compound	case	method	remark	result
cyclo[CH₂CH₂CH₂CH₂CHCH]_ads → cyclo[CH₂CH₂CH₂CHCHCH]_ads + H_ads at the ruthenium (0001) surface	-	r2SCAN+rVV10//rev-vdW-DF2	the same calculation in rev-vdW-DF2 missed its lab check	activation energy from the adsorbed reactant 0.10 eV; transition-state energy relative to the gas-phase reactant -1.70 eV
SiO₂ (amorphous, dried, strained exposed Si, 1.4 free OH/nm²)	reaction RuO4 → RuO4* (with its Ru=O added across a bond of the surface's Si, which opens), surface cell area 1.45 nm²	optB88-vdW//r2SCAN+rVV10	not checked against measurements; one patch of a glass that a learned potential made; the slab has a lower form	energy of the adsorbed products relative to the separated reactants -0.93 eV
a-InGaZnO₄ (low density, 5.24 g/cc)	metal atom (of those within 4 Å) whose 1s level changes most at interstitial H (charge +1)	LAK ΔSCF on r2SCAN geometries	not checked against measurements; a learned potential made the glass; some sites include a lasting rearrangement of the glass	In 3d ΔBE spread (1σ over the 6 selected sites that are In) 0.27 eV; Zn 2p ΔBE spread (1σ over the 14 selected sites that are Zn) 0.28 eV
bare monoclinic HfO2(-111)	ordered monolayer of the thiol C4H10S (R-SH → RS* + H*, R = butyl, H* on a surface anion), 4.58 molecules per nm², 2 per cell	optB88-vdW on rev-vdW-DF2 geometries	this kind of calculation missed its lab check; such changes were mostly too negative; protons moved, so the layer isn't quite the equation's product	work function shift ΔΦ on coating (vacuum-level step, excluding band bending) -0.74 eV